Relaxed structures from a DFT study of interstitial H near the interface of GeO2 on Ge(111)

They can include metastable forms and reference structures, such as a clean host or a free molecule. Learned potentials proposed many of the starting structures, and made any amorphous part.

A periodic cell (Ge119H5O64, charge +1), relaxed in r2SCAN:
188
Lattice="12.0419 0 0 -2.007 10.4286 0 0.332 0.7601 27.855" pbc="T T T"
Ge 4.231 0.212 0.785
Ge 6.213 3.688 0.816
Ge 2.116 3.628 0.939
Ge 4.133 7.23 0.853
Ge 11.939 0.309 0.977
Ge 0.01 7.161 0.971
Ge 10.122 3.758 1.131
Ge 8.161 0.244 1.174
Ge 8.201 7.283 1.202
Ge 0.049 9.567 1.462
Ge 4.178 2.531 1.622
Ge 2.117 6.03 1.58
Ge 6.122 6.04 1.602
Ge 0.091 2.583 1.827
Ge 4.112 9.475 1.786
Ge 8.12 2.582 1.855
Ge 10.13 6.039 1.973
Ge 8.107 9.537 2.042
Ge 0.105 9.548 4.033
Ge 4.157 2.546 4.113
Ge 2.112 6.033 4.079
Ge 6.131 6.028 4.106
Ge 4.127 9.512 4.226
Ge 0.121 2.573 4.261
Ge 8.124 2.594 4.288
Ge 10.149 6.034 4.38
Ge 8.141 9.526 4.428
Ge 4.112 4.875 4.927
Ge 2.08 8.353 4.943
Ge 2.14 1.4 4.982
Ge 6.119 1.401 5.036
Ge 10.138 1.447 5.095
Ge 0.152 4.886 5.057
Ge 8.086 4.908 5.088
Ge 6.1 8.312 5.053
Ge 10.194 8.383 5.078
Ge 4.112 4.875 7.399
Ge 2.102 8.357 7.43
Ge 2.139 1.405 7.463
Ge 6.134 1.414 7.482
Ge 10.142 1.444 7.523
Ge 0.149 4.879 7.5
Ge 8.1 4.907 7.536
Ge 6.11 8.334 7.503
Ge 10.182 8.379 7.533
Ge 4.135 0.245 8.276
Ge 8.136 0.237 8.282
Ge 0.106 0.28 8.304
Ge 2.148 3.719 8.318
Ge 6.075 3.73 8.303
Ge 10.138 3.773 8.29
Ge 0.13 7.184 8.317
Ge 4.085 7.168 8.275
Ge 8.134 7.23 8.333
Ge 10.136 3.785 10.727
Ge 4.091 7.169 10.743
Ge 2.156 10.68 10.729
Ge 6.148 10.673 10.731
Ge 12.148 0.295 10.752
Ge 2.156 3.73 10.799
Ge 6.069 3.715 10.762
Ge 0.134 7.178 10.761
Ge 8.14 7.244 10.803
Ge 8.11 2.589 11.448
Ge 0.122 9.527 11.431
Ge 0.094 2.634 11.533
Ge 4.147 9.479 11.52
Ge 6.1 6.037 11.567
Ge 10.142 6.082 11.612
Ge 8.143 9.565 11.644
Ge 4.107 2.517 11.708
Ge 2.113 6.034 11.695
Ge 0.103 9.487 13.822
Ge 8.107 2.612 13.853
Ge 0.087 2.676 13.968
Ge 6.355 6.16 14.011
Ge 4.175 9.448 13.959
Ge 10.12 6.078 14.072
Ge 8.181 9.613 14.136
Ge 4.091 2.348 14.239
Ge 1.984 6.126 14.205
Ge 10.099 1.572 14.716
Ge 1.899 1.274 14.766
Ge 6.275 1.29 14.779
Ge 8.18 4.828 14.82
H 5.083 5.446 14.828
Ge 10.209 8.414 14.805
Ge 2.093 8.525 14.825
Ge 6.202 8.418 14.922
Ge -0.005 4.915 14.983
Ge 3.626 4.558 15.139
H 8.231 4.767 16.337
O 6.898 0.718 16.354
O 1.292 1.067 16.44
O 9.908 2.165 16.393
O 10.654 8.583 16.54
O 1.987 9.031 16.548
O 6.498 8.262 16.682
O 3.594 4.254 16.854
O 3.993 7.258 17.219
Ge 0.174 5.261 17.435
Ge -1.293 10.117 17.375
O 1.386 6.522 17.468
O 6.182 5.578 17.649
Ge 5.629 7.233 17.807
Ge 2.435 7.852 17.776
O 9.1 10.441 17.88
Ge 6.962 1.247 18.009
Ge 10.142 1.469 17.971
O 6.284 2.857 17.981
O 1.069 3.961 18.24
Ge 2.796 3.84 18.348
O 10.85 5.878 18.329
O 8.57 1.152 18.664
O 3.173 2.174 18.671
Ge 6.759 4.345 18.749
O -0.152 9.973 18.686
O 8.497 4.392 18.835
O 10.975 2.69 18.886
O 3.982 10.526 18.852
O 8.514 7.187 19.277
Ge 9.487 5.73 19.396
O 2.445 8.333 19.439
O 5.776 7.765 19.455
Ge 2.417 0.917 19.634
O 3.459 4.904 19.57
Ge 3.075 9.814 20.143
Ge 7.312 7.933 20.311
O 6.128 4.371 20.377
O 7.634 9.636 20.372
O 1.044 1.447 20.549
Ge 11.711 2.514 20.47
O 1.721 10.795 20.643
Ge 4.486 4.604 20.95
O 0.243 4.028 21.091
O 9.902 5.521 21.06
O 10.376 1.879 21.401
O 4.077 9.53 21.524
O 0.381 6.74 21.687
Ge 7.856 10.679 21.752
O 3.931 3.228 21.873
Ge -0.633 5.305 21.931
O 7.209 7.125 21.861
O 4.526 6.019 21.951
O 0.185 9.525 22.591
O 9.216 9.954 22.582
O 6.367 10.728 22.646
Ge 5.873 6.639 22.884
Ge 0.778 7.908 22.911
O 2.48 7.968 23.248
Ge 3.883 9.012 23.187
O 2.051 1.825 23.411
H 11.11 4.975 23.368
Ge 3.361 2.975 23.503
H 6.524 11.031 23.553
O 5.224 8.025 23.715
O 6.38 5.404 24.047
Ge 0.022 10.598 23.969
O 2.762 4.474 24.181
O -0.126 7.454 24.343
Ge 9.154 9.778 24.299
O 3.952 10.339 24.328
O 8.718 8.119 24.532
O 4.617 2.401 24.591
O -1.361 10.258 24.952
O 7.968 10.884 24.952
O 1.281 10.314 25.152
Ge 4.779 0.782 25.273
O 9.966 3.113 25.737
Ge 2.926 5.074 25.812
Ge 6.178 5.465 25.796
Ge 0.427 6.772 25.833
O -0.12 5.114 25.917
O 9.238 5.777 25.873
O 2.161 6.64 25.938
Ge 8.492 7.333 26.054
O 4.526 5.513 26.308
O 6.795 7.016 26.334
Ge 10.125 1.485 26.355
Ge 10.357 4.609 26.569
O 5.195 0.911 26.95
O 6.857 4.255 26.886
O 2.355 3.97 27.038
O -0.146 7.799 27.104
O 11.673 1.351 27.164
H 4.447 8.15 27.192
O 8.713 1.005 27.26
O 8.949 8.408 27.337

A periodic cell (Ge119H5O64, charge +1), relaxed in r2SCAN:
188
Lattice="12.0419 0 0 -2.007 10.4286 0 0.332 0.7601 27.855" pbc="T T T"
Ge 4.216 0.211 0.794
Ge 6.2 3.688 0.82
Ge 2.104 3.624 0.937
Ge 4.117 7.227 0.857
Ge 11.924 0.305 0.976
Ge -0.006 7.156 0.973
Ge 10.106 3.758 1.129
Ge 8.146 0.241 1.17
Ge 8.188 7.283 1.2
Ge 0.032 9.56 1.467
Ge 4.164 2.528 1.627
Ge 2.101 6.024 1.582
Ge 6.108 6.038 1.603
Ge 0.076 2.58 1.823
Ge 4.097 9.47 1.793
Ge 8.106 2.577 1.856
Ge 10.113 6.036 1.976
Ge 8.09 9.534 2.043
Ge 0.082 9.529 4.04
Ge 4.138 2.532 4.118
Ge 2.093 6.019 4.08
Ge 6.113 6.015 4.106
Ge 4.108 9.498 4.234
Ge 0.101 2.561 4.259
Ge 8.107 2.581 4.291
Ge 10.127 6.02 4.383
Ge 8.119 9.514 4.429
Ge 4.094 4.862 4.929
Ge 2.118 1.382 4.979
Ge 6.101 1.389 5.044
Ge 2.061 8.336 4.95
Ge 10.12 1.433 5.1
Ge 0.132 4.873 5.058
Ge 8.065 4.894 5.092
Ge 6.081 8.297 5.058
Ge 10.165 8.367 5.088
Ge 4.093 4.854 7.4
Ge 2.078 8.329 7.441
Ge 2.112 1.373 7.457
Ge 6.113 1.396 7.493
Ge 10.121 1.424 7.53
Ge 0.125 4.858 7.501
Ge 8.073 4.887 7.54
Ge 6.089 8.309 7.508
Ge 10.14 8.35 7.546
Ge 12.123 0.252 8.314
Ge 2.126 3.686 8.299
Ge 6.051 3.712 8.316
Ge 10.113 3.755 8.293
Ge 4.068 7.143 8.286
Ge 0.095 7.165 8.319
Ge 2.104 10.648 8.274
Ge 6.108 10.642 8.286
Ge 8.094 7.197 8.37
Ge 10.105 3.76 10.728
Ge 6.126 10.642 10.734
Ge 2.132 10.656 10.726
Ge 2.139 3.674 10.773
Ge 6.041 3.704 10.777
Ge 4.098 7.126 10.757
Ge 0.073 7.152 10.763
Ge 10.111 10.686 10.767
Ge 8.077 7.191 10.852
Ge 8.08 2.559 11.443
Ge 0.107 9.499 11.441
Ge 0.066 2.607 11.522
Ge 4.117 9.448 11.512
Ge 2.076 6 11.603
Ge 10.097 6.049 11.642
Ge 4.096 2.481 11.716
Ge 6.056 5.987 11.702
Ge 8.112 9.52 11.659
Ge 8.111 2.62 13.842
Ge 0.032 9.511 13.84
Ge 4.277 9.464 13.948
Ge 0.039 2.625 13.954
Ge 2.027 5.691 14.057
Ge 10.07 6.047 14.108
Ge 4.102 2.35 14.247
Ge 6.04 5.925 14.213
Ge 8.131 9.527 14.152
Ge 10.057 1.504 14.711
Ge 1.89 1.309 14.771
Ge 6.295 1.302 14.776
Ge 8.099 4.82 14.849
H 2.151 7.194 14.757
Ge 10.183 8.382 14.844
Ge 6.183 8.259 14.949
Ge 2.126 8.896 14.893
Ge 4.02 4.642 15.046
Ge -0.059 4.845 15.012
O 6.921 0.769 16.366
O 1.244 1.083 16.431
O 9.911 2.15 16.37
H 8.247 4.641 16.353
O 10.622 8.593 16.571
O 2.105 9.231 16.629
O 6.428 8.27 16.724
O 3.654 4.368 16.756
O 1.218 6.788 17.287
O 3.944 7.228 17.286
Ge 0.227 5.342 17.43
Ge -1.31 10.136 17.386
O 6.197 5.585 17.688
Ge 2.417 7.926 17.788
Ge 5.593 7.221 17.857
O 9.099 10.468 17.93
Ge 6.99 1.269 18.028
Ge 10.17 1.518 17.968
O 6.266 2.861 18.065
Ge 2.932 3.895 18.255
O 1.215 4.175 18.3
O 10.879 5.898 18.329
O 3.189 2.192 18.511
O 8.603 1.244 18.687
O -0.13 10.006 18.667
O 11.088 2.748 18.8
Ge 6.797 4.356 18.785
O 8.539 4.4 18.814
O 4.082 10.482 18.867
O 8.515 7.189 19.274
Ge 9.512 5.747 19.385
O 3.638 4.89 19.513
O 5.767 7.747 19.504
O 2.421 8.373 19.461
Ge 2.466 0.979 19.555
Ge 3.099 9.849 20.145
Ge 7.322 7.933 20.32
Ge 11.77 2.562 20.412
O 6.233 4.404 20.441
O 7.634 9.637 20.354
O 1.128 1.534 20.504
O 1.775 10.898 20.577
Ge 4.568 4.613 20.961
O 0.263 4.063 21.09
O 9.916 5.545 21.054
O 10.416 1.888 21.286
O 4.06 9.559 21.55
O 0.393 6.764 21.688
Ge 7.878 10.71 21.704
O 3.97 3.249 21.872
Ge -0.622 5.33 21.929
O 7.241 7.149 21.884
O 4.555 6.036 21.954
O 0.241 9.55 22.581
O 9.225 9.992 22.563
O 6.391 10.81 22.599
Ge 5.895 6.662 22.893
Ge 0.797 7.922 22.918
Ge 3.885 9.022 23.207
O 2.497 7.96 23.276
O 2.072 1.846 23.396
H 11.117 4.998 23.365
H 8.564 0.678 23.506
Ge 3.384 2.994 23.497
O 5.246 8.052 23.716
Ge 0.037 10.621 23.956
O 6.388 5.42 24.055
O 2.778 4.489 24.178
O -0.121 7.476 24.343
Ge 9.154 9.804 24.279
O 3.958 10.347 24.349
O 8.722 8.145 24.526
O 4.632 2.416 24.593
O -1.355 10.279 24.924
O 7.966 10.905 24.937
O 1.28 10.339 25.157
Ge 4.782 0.799 25.284
O 9.949 3.121 25.742
Ge 2.928 5.083 25.812
Ge 6.179 5.48 25.803
Ge 0.419 6.777 25.831
O -0.133 5.12 25.908
O 9.232 5.794 25.863
O 2.153 6.643 25.946
Ge 8.492 7.354 26.046
O 4.526 5.529 26.311
O 6.794 7.035 26.332
Ge 10.113 1.491 26.353
Ge 10.343 4.621 26.566
O 6.854 4.268 26.891
O 5.189 0.926 26.962
O 2.356 3.973 27.033
O -0.16 7.796 27.105
O 11.66 1.345 27.161
H 4.43 8.152 27.197
O 8.703 1 27.255
O 8.946 8.417 27.339

A periodic cell (Ge119H5O64, charge +1), relaxed in r2SCAN:
188
Lattice="12.0419 0 0 -2.007 10.4286 0 0.332 0.7601 27.855" pbc="T T T"
Ge 4.21 0.214 0.797
Ge 6.187 3.689 0.815
Ge 2.091 3.629 0.944
Ge 4.104 7.23 0.859
Ge 11.919 0.307 0.986
Ge -0.02 7.16 0.968
Ge 10.099 3.759 1.131
Ge 8.137 0.242 1.172
Ge 8.173 7.283 1.204
Ge 0.026 9.564 1.47
Ge 4.153 2.532 1.628
Ge 2.087 6.03 1.585
Ge 6.094 6.039 1.606
Ge 0.067 2.583 1.831
Ge 4.088 9.473 1.797
Ge 8.095 2.58 1.852
Ge 10.101 6.038 1.976
Ge 8.082 9.537 2.045
Ge 0.073 9.538 4.044
Ge 4.125 2.54 4.119
Ge 2.08 6.029 4.085
Ge 6.1 6.02 4.109
Ge 4.096 9.506 4.237
Ge 0.09 2.568 4.265
Ge 8.094 2.587 4.288
Ge 10.117 6.027 4.384
Ge 8.109 9.519 4.431
Ge 4.08 4.868 4.931
Ge 2.107 1.392 4.986
Ge 6.088 1.397 5.043
Ge 2.05 8.347 4.956
Ge 10.107 1.44 5.099
Ge 0.121 4.88 5.062
Ge 8.053 4.9 5.092
Ge 6.07 8.303 5.057
Ge 10.157 8.374 5.089
Ge 4.077 4.864 7.402
Ge 2.066 8.345 7.447
Ge 2.101 1.391 7.466
Ge 6.099 1.406 7.492
Ge 10.109 1.432 7.528
Ge 0.114 4.869 7.505
Ge 8.061 4.895 7.54
Ge 6.075 8.318 7.505
Ge 10.133 8.362 7.546
Ge 4.098 0.238 8.285
Ge 12.112 0.264 8.313
Ge 2.113 3.704 8.319
Ge 6.036 3.722 8.316
Ge 10.102 3.762 8.29
Ge 0.087 7.174 8.322
Ge 4.054 7.154 8.283
Ge 6.095 10.651 8.281
Ge 8.085 7.208 8.359
Ge 10.095 3.77 10.725
Ge 2.116 10.668 10.741
Ge 6.111 10.654 10.727
Ge 2.122 3.714 10.8
Ge 6.025 3.716 10.778
Ge 4.068 7.142 10.752
Ge 0.077 7.165 10.764
Ge 8.073 7.207 10.835
Ge 10.103 10.702 10.764
Ge 8.068 2.57 11.433
Ge 0.087 9.509 11.447
Ge 0.056 2.619 11.523
Ge 4.109 9.46 11.51
Ge 10.09 6.061 11.622
Ge 8.102 9.536 11.642
Ge 4.072 2.506 11.729
Ge 2.067 6.028 11.666
Ge 6.045 6.011 11.668
Ge 8.075 2.596 13.832
Ge 0.091 9.464 13.845
Ge 4.155 9.429 13.946
Ge 0.042 2.636 13.956
Ge 10.054 6.043 14.085
Ge 8.118 9.539 14.13
Ge 6.048 5.951 14.178
Ge 2.009 6.052 14.168
Ge 4.057 2.367 14.282
Ge 10.048 1.511 14.687
Ge 1.872 1.267 14.758
Ge 6.243 1.277 14.754
Ge 8.085 4.803 14.822
Ge 10.177 8.386 14.79
Ge 2.095 8.459 14.794
Ge 3.959 4.728 14.885
Ge -0.025 4.895 14.943
Ge 6.134 8.303 14.891
O 6.905 0.76 16.338
H 8.222 4.645 16.33
O 1.224 1.054 16.422
O 9.89 2.113 16.366
O 10.614 8.552 16.538
O 2.092 8.975 16.537
O 6.394 8.33 16.685
O 3.677 4.61 16.851
H 3.818 5.582 17.147
Ge 0.179 5.242 17.395
O 3.999 7.069 17.406
Ge -1.316 10.091 17.354
O 1.41 6.485 17.55
O 6.256 5.613 17.71
Ge 2.43 7.838 17.816
Ge 5.697 7.267 17.867
O 9.108 10.43 17.94
Ge 6.988 1.262 17.991
Ge 10.153 1.463 17.951
O 6.299 2.874 18.026
O 1.132 3.9 18.102
Ge 2.842 3.83 18.299
O 3.262 2.154 18.428
O 10.904 5.851 18.369
O -0.108 9.963 18.619
O 8.588 1.175 18.672
O 11 2.719 18.812
Ge 6.815 4.348 18.793
O 4.042 10.494 18.818
O 8.547 4.384 18.899
O 8.547 7.188 19.287
Ge 9.533 5.739 19.426
Ge 2.491 0.942 19.482
O 5.831 7.825 19.499
O 2.464 8.36 19.464
O 3.484 4.847 19.56
Ge 3.115 9.853 20.13
Ge 7.379 7.957 20.347
O 1.173 1.571 20.405
Ge 11.785 2.564 20.371
O 6.157 4.382 20.41
O 7.722 9.653 20.389
O 1.774 10.889 20.542
O 0.294 4.098 20.962
Ge 4.511 4.607 20.966
O 9.949 5.575 21.096
O 10.506 1.903 21.356
O 4.076 9.603 21.542
O 0.447 6.768 21.676
Ge 7.944 10.727 21.745
O 3.947 3.244 21.891
Ge -0.554 5.323 21.903
O 4.538 6.056 21.918
O 7.248 7.121 21.878
O 0.256 9.555 22.579
O 9.278 9.991 22.605
O 6.439 10.825 22.606
Ge 5.883 6.659 22.876
Ge 0.821 7.929 22.914
Ge 3.902 9.049 23.197
H 11.252 4.927 23.336
O 2.522 7.98 23.268
O 2.056 1.836 23.411
H 8.596 0.672 23.523
Ge 3.364 2.988 23.518
O 5.265 8.071 23.683
O 6.344 5.408 24.038
Ge 0.045 10.608 23.968
O 2.755 4.487 24.182
O -0.114 7.474 24.324
Ge 9.181 9.79 24.32
O 3.981 10.37 24.342
O 8.733 8.132 24.535
O 4.622 2.42 24.604
O -1.325 10.251 24.965
O 7.985 10.895 24.951
O 1.307 10.325 25.147
Ge 4.797 0.802 25.288
O 9.946 3.115 25.743
Ge 2.906 5.087 25.818
Ge 6.157 5.475 25.792
Ge 0.403 6.782 25.825
O -0.152 5.126 25.889
O 9.205 5.777 25.873
O 2.137 6.65 25.94
Ge 8.476 7.34 26.051
O 4.506 5.532 26.305
O 6.772 7.033 26.305
Ge 10.111 1.489 26.364
Ge 10.336 4.617 26.568
O 6.831 4.264 26.881
O 5.197 0.927 26.966
O 2.332 3.979 27.037
O -0.18 7.799 27.098
O 11.66 1.347 27.168
H 4.419 8.154 27.199
O 8.696 0.997 27.256
O 8.923 8.412 27.339

A periodic cell (Ge119H5O64, charge +1), relaxed in r2SCAN:
188
Lattice="12.0419 0 0 -2.007 10.4286 0 0.332 0.7601 27.855" pbc="T T T"
Ge 4.218 0.211 0.789
Ge 6.203 3.688 0.83
Ge 2.105 3.628 0.94
Ge 4.121 7.229 0.861
Ge 11.927 0.307 0.973
Ge -0.001 7.161 0.976
Ge 10.109 3.761 1.131
Ge 8.149 0.245 1.164
Ge 8.19 7.284 1.205
Ge 0.035 9.566 1.471
Ge 4.165 2.529 1.627
Ge 2.105 6.029 1.588
Ge 6.111 6.04 1.609
Ge 0.078 2.583 1.824
Ge 4.101 9.475 1.79
Ge 8.11 2.579 1.86
Ge 10.118 6.039 1.979
Ge 8.091 9.54 2.038
Ge 0.085 9.542 4.046
Ge 4.139 2.54 4.119
Ge 2.097 6.029 4.087
Ge 6.116 6.024 4.111
Ge 4.111 9.509 4.233
Ge 0.105 2.569 4.26
Ge 8.109 2.59 4.294
Ge 10.132 6.029 4.387
Ge 8.117 9.526 4.424
Ge 4.097 4.868 4.933
Ge 2.121 1.395 4.989
Ge 6.103 1.399 5.045
Ge 2.066 8.349 4.953
Ge 10.123 1.444 5.099
Ge 0.137 4.88 5.062
Ge 8.069 4.904 5.096
Ge 6.083 8.307 5.059
Ge 10.162 8.38 5.081
Ge 4.097 4.866 7.405
Ge 2.083 8.349 7.444
Ge 2.116 1.396 7.471
Ge 6.116 1.409 7.495
Ge 10.124 1.44 7.527
Ge 0.131 4.872 7.505
Ge 8.079 4.901 7.546
Ge 6.09 8.323 7.509
Ge 10.132 8.372 7.537
Ge 4.115 0.241 8.286
Ge 8.12 0.228 8.283
Ge 12.123 0.27 8.313
Ge 2.133 3.709 8.326
Ge 6.056 3.725 8.322
Ge 10.119 3.768 8.296
Ge 0.087 7.188 8.291
Ge 4.072 7.154 8.286
Ge 8.095 7.211 8.375
Ge 10.116 3.781 10.732
Ge 0.057 7.193 10.723
Ge 2.134 10.674 10.742
Ge 6.135 10.659 10.73
Ge 2.142 3.72 10.809
Ge 6.056 3.714 10.787
Ge 4.083 7.147 10.757
Ge 10.109 10.711 10.764
Ge 8.076 7.207 10.863
Ge 8.098 2.572 11.449
Ge 0.095 9.527 11.437
Ge 0.076 2.627 11.526
Ge 4.134 9.464 11.51
Ge 2.038 6.063 11.606
Ge 10.107 6.069 11.639
Ge 4.107 2.511 11.734
Ge 6.047 5.996 11.703
Ge 8.115 9.54 11.664
Ge 8.133 2.589 13.849
Ge 0.091 9.504 13.833
Ge 4.231 9.393 13.941
Ge 0.095 2.651 13.956
Ge 10.117 6.052 14.109
Ge 1.798 6.238 14.069
Ge 6.16 5.966 14.224
Ge 8.153 9.547 14.156
Ge 4.139 2.277 14.274
H 3.153 5.37 14.385
Ge 10.11 1.524 14.714
Ge 6.33 1.222 14.762
Ge 1.911 1.291 14.788
Ge 8.172 4.793 14.844
Ge 10.21 8.399 14.817
Ge 2.116 8.581 14.802
Ge 0.002 4.869 15.011
Ge 6.191 8.298 14.963
Ge 4.349 4.497 15.239
O 6.972 0.712 16.354
O 1.238 1.087 16.438
O 9.942 2.152 16.381
H 8.3 4.642 16.354
O 2.105 9.118 16.52
O 10.623 8.597 16.556
O 3.439 4.389 16.732
O 6.443 8.255 16.741
O 3.952 7.188 17.276
Ge 0.22 5.307 17.442
O 1.216 6.74 17.351
Ge -1.301 10.128 17.386
O 6.147 5.533 17.661
Ge 2.42 7.903 17.755
Ge 5.593 7.195 17.85
Ge 7.006 1.242 18.006
Ge 10.18 1.513 17.978
O 6.273 2.837 17.992
O 9.12 10.47 17.962
Ge 2.887 3.88 18.305
O 10.842 5.871 18.29
O 1.173 4.147 18.369
O 3.196 2.186 18.536
O 8.608 1.235 18.688
O -0.106 9.99 18.654
O 11.065 2.751 18.833
Ge 6.783 4.319 18.762
O 8.52 4.374 18.798
O 4.076 10.483 18.854
O 8.507 7.157 19.271
Ge 9.502 5.714 19.373
O 2.433 8.366 19.426
O 3.638 4.887 19.518
O 5.766 7.689 19.506
Ge 2.47 0.954 19.565
Ge 3.105 9.829 20.131
Ge 7.318 7.901 20.322
Ge 11.765 2.541 20.434
O 6.22 4.338 20.417
O 7.61 9.609 20.352
O 1.122 1.507 20.5
O 1.781 10.873 20.582
Ge 4.569 4.586 20.965
O 9.914 5.496 21.036
O 0.264 4.022 21.149
O 10.411 1.855 21.299
O 4.072 9.531 21.532
O 0.376 6.744 21.688
Ge 7.866 10.678 21.703
O 3.951 3.228 21.869
Ge -0.637 5.309 21.94
O 7.247 7.119 21.887
O 4.571 6.005 21.957
O 0.233 9.536 22.572
O 9.212 9.954 22.558
O 6.382 10.78 22.602
Ge 5.903 6.643 22.901
Ge 0.791 7.908 22.91
O 2.495 7.944 23.25
Ge 3.885 9.005 23.192
O 2.06 1.828 23.396
H 11.077 5.008 23.377
H 8.557 0.661 23.505
Ge 3.371 2.977 23.498
O 5.242 8.035 23.711
Ge 0.03 10.601 23.952
O 6.397 5.407 24.066
O 2.772 4.474 24.178
O -0.12 7.474 24.343
Ge 9.145 9.79 24.278
O 3.949 10.331 24.333
O 8.701 8.136 24.532
O 4.624 2.398 24.587
O -1.362 10.26 24.92
O 7.969 10.908 24.929
O 1.276 10.319 25.15
Ge 4.777 0.78 25.276
O 9.959 3.122 25.739
Ge 2.925 5.075 25.811
Ge 6.18 5.469 25.812
Ge 0.424 6.78 25.832
O -0.131 5.123 25.912
O 9.231 5.79 25.866
O 2.158 6.64 25.935
Ge 8.486 7.346 26.054
Ge 10.119 1.491 26.347
O 4.524 5.514 26.31
O 6.79 7.025 26.344
Ge 10.347 4.621 26.569
O 6.857 4.259 26.901
O 5.186 0.91 26.954
O 2.349 3.973 27.037
O -0.148 7.803 27.105
O 8.707 1.005 27.25
O 11.666 1.342 27.156
H 4.434 8.148 27.2
O 8.946 8.414 27.342

A periodic cell (Ge119H5O64, charge -1), relaxed in r2SCAN:
188
Lattice="12.0419 0 0 -2.007 10.4286 0 0.332 0.7601 27.855" pbc="T T T"
Ge 6.193 3.702 0.743
Ge 4.222 0.228 0.775
Ge 4.108 7.235 0.84
Ge 11.926 0.327 0.96
Ge 2.109 3.627 0.962
Ge -0.017 7.162 0.951
Ge 10.084 3.774 1.126
Ge 8.142 0.246 1.159
Ge 8.176 7.301 1.156
Ge 0.033 9.573 1.444
Ge 4.176 2.54 1.629
Ge 2.091 6.035 1.573
Ge 6.103 6.045 1.571
Ge 0.061 2.6 1.818
Ge 8.081 2.589 1.828
Ge 4.091 9.478 1.784
Ge 10.096 6.058 1.961
Ge 8.094 9.547 2.025
Ge 0.078 9.549 4.025
Ge 4.142 2.552 4.115
Ge 2.083 6.037 4.071
Ge 6.106 6.029 4.083
Ge 0.088 2.581 4.248
Ge 4.102 9.513 4.224
Ge 8.091 2.598 4.267
Ge 10.114 6.044 4.369
Ge 8.117 9.528 4.413
Ge 4.086 4.883 4.923
Ge 2.053 8.354 4.944
Ge 2.11 1.407 4.965
Ge 6.098 1.404 5.042
Ge 6.077 8.312 5.045
Ge 10.107 1.451 5.082
Ge 0.117 4.894 5.05
Ge 8.055 4.91 5.082
Ge 10.164 8.388 5.088
Ge 2.099 1.41 7.444
Ge 4.08 4.882 7.394
Ge 2.07 8.354 7.432
Ge 6.106 1.422 7.487
Ge 10.108 1.445 7.512
Ge 0.108 4.881 7.493
Ge 8.065 4.908 7.531
Ge 6.081 8.332 7.496
Ge 10.138 8.376 7.549
Ge 8.107 0.237 8.282
Ge 4.095 0.252 8.25
Ge 12.113 0.284 8.309
Ge 2.109 3.722 8.308
Ge 6.039 3.741 8.313
Ge 10.1 3.769 8.296
Ge 0.094 7.183 8.323
Ge 4.06 7.169 8.285
Ge 8.086 7.22 8.362
Ge 10.088 3.773 10.738
Ge 2.11 10.69 10.69
Ge 6.115 10.673 10.73
Ge 12.107 0.294 10.762
Ge 2.117 3.732 10.787
Ge 6.018 3.754 10.771
Ge 0.093 7.168 10.768
Ge 4.088 7.16 10.754
Ge 8.058 7.213 10.839
Ge 8.043 2.59 11.45
Ge 0.093 9.524 11.413
Ge 4.092 9.494 11.479
Ge 0.059 2.638 11.554
Ge 10.089 6.074 11.609
Ge 8.106 9.544 11.649
Ge 4.068 2.517 11.684
Ge 2.096 6.04 11.679
Ge 6.04 6.026 11.736
Ge 0.112 9.48 13.802
Ge 8.052 2.615 13.858
Ge 4.144 9.487 13.898
Ge 0.065 2.687 14.002
Ge 10.069 6.051 14.065
Ge 8.12 9.553 14.137
Ge 4.048 2.446 14.201
Ge 2.081 6.063 14.182
Ge 6.03 5.993 14.279
Ge 10.053 1.534 14.638
Ge 1.909 1.279 14.728
Ge 10.204 8.392 14.741
Ge 6.174 1.316 14.765
Ge 8.095 4.838 14.829
Ge 2.111 8.47 14.773
Ge 0.023 4.984 14.939
Ge 6.081 8.39 14.896
Ge 3.978 4.725 15.069
O 9.761 2.064 16.319
H 8.243 4.685 16.341
O 6.539 0.797 16.43
O 1.322 0.992 16.396
O -1.283 8.499 16.46
O 2.049 8.918 16.509
H 6.269 6.171 16.647
O 6.02 8.587 16.628
O 3.886 4.188 16.78
Ge -1.304 10.04 17.293
Ge 0.201 5.367 17.379
O 3.885 6.926 17.371
O 9.011 10.244 17.555
Ge 5.641 7.108 17.723
Ge 10.118 1.286 17.833
Ge 2.456 7.804 17.814
O 6.721 3.127 17.896
O 1.198 4.003 17.917
Ge 6.979 1.398 17.995
O 1.065 6.768 17.971
O 10.623 5.504 18.053
Ge 2.91 3.804 18.18
O 3.144 2.092 18.474
O 8.579 1.013 18.59
O 11.154 2.41 18.66
O -0.333 10 18.737
O 5.983 5.742 18.997
O 8.5 7.248 18.993
O 5.83 8.229 19.139
O 5.927 0.739 19.186
Ge 6.847 4.276 19.215
Ge 9.531 5.883 19.364
O 2.638 8.542 19.367
Ge 2.372 0.962 19.57
O 8.557 4.436 19.559
O 3.376 4.702 19.604
Ge 7.287 7.99 20.05
Ge 3.086 10.021 20.149
Ge 11.698 2.527 20.307
O 7.913 9.607 20.331
O 1.129 1.642 20.58
O 5.998 3.63 20.623
O 1.601 10.8 20.639
O 0.023 4.182 20.666
Ge 4.447 4.381 20.944
O 10.244 6.294 20.895
O 10.397 1.908 21.293
O 7.19 7.073 21.577
O 4.006 9.66 21.577
Ge -0.524 5.451 21.741
Ge 7.988 10.679 21.679
O 0.791 6.638 21.754
O 3.615 3.164 21.899
O 4.58 5.843 21.898
O 9.368 10.106 22.611
O 6.493 10.658 22.575
Ge 5.934 6.601 22.698
O 0.314 9.453 22.672
Ge 0.966 7.852 22.974
H 11.112 4.952 23.106
Ge 3.987 9.04 23.195
O 2.627 7.969 23.448
Ge 3.232 2.894 23.549
O 5.355 8.016 23.547
H 6.621 11.029 23.461
O 1.935 1.725 23.609
O 6.501 5.456 23.956
Ge 0.048 10.477 24.069
O 2.649 4.401 24.234
O -0.05 7.345 24.319
Ge 9.18 9.791 24.292
O 4.057 10.318 24.407
O 4.581 2.345 24.547
O 8.63 8.155 24.467
O 8.013 10.927 24.929
O -1.322 10.044 25.044
O 1.341 10.247 25.233
Ge 4.821 0.758 25.279
Ge 6.2 5.48 25.687
O 9.884 3.129 25.754
Ge 2.923 5.037 25.824
O 9.279 5.837 25.817
Ge 0.421 6.712 25.852
O -0.125 5.055 25.964
O 2.147 6.586 26.049
Ge 8.47 7.364 25.997
O 4.543 5.521 26.172
Ge 10.109 1.5 26.348
O 6.787 7.014 26.309
Ge 10.313 4.624 26.568
O 6.856 4.276 26.814
O 5.224 0.974 26.955
O 11.665 1.395 27.147
O 2.429 3.924 27.073
O -0.187 7.763 27.09
O 8.71 0.967 27.245
H 4.412 8.156 27.179
O 8.92 8.435 27.29
